First-principles data

CaCuIn3 in I4mm
functional: DFT-r2SCAN
resistivity times mean free path along worst axis: 14.4 ×10⁻¹⁶ Ω m²

Ba5TeSe4 in Immm
functional: r2SCAN+rVV10 shifted to the HSE06 gap
refractive index at long wavelengths: 2.23
electronic permittivity: 4.95
refractive index at 589 nm: 2.38
birefringence at long wavelengths: 0.003
birefringence at 589 nm: 0.006
onset of direct absorption at 1 per μm: 2.76 eV

Sr3CaBi2O9 in P-1
functional: DFT-r2SCAN
energy above hull: 0.0 meV/atom
cohesive energy: 4.74 eV/atom
density: 6.44 g/cm³
formation energy with spin-orbit coupling: -2.177 eV/atom

CuGe2As3 in Imm2
functional: DFT-r2SCAN
absorption of a small sphere in water (400 to 700 nm): 9.3 μm²/μm³
absorption of a small sphere in water (700 to 1350 nm): 3.3 μm²/μm³

Ca2AgZn16 in R3m
functional: DFT-r2SCAN
volume: 16.0 Å³/atom

NaV3(SO4)2(OH)6 in R-3m
functional: r2SCAN+U
electron mass (in the ab plane): 4.9 m_e

V2MnCo3Ga2 in Pn-3m
functional: DFT-r2SCAN
elastic constant (C11): 265 GPa
elastic constant (C12): 133 GPa
elastic constant (C44): 148 GPa

SrPd4Zn6 in P-6m2
functional: DFT-r2SCAN
interband ε2 (0.5 eV): 82
interband ε2 (0.75 eV): 63
interband ε2 (1 eV): 52
interband ε2 (1.25 eV): 27
interband ε2 (1.5 eV): 16
interband ε2 (2 eV): 6.1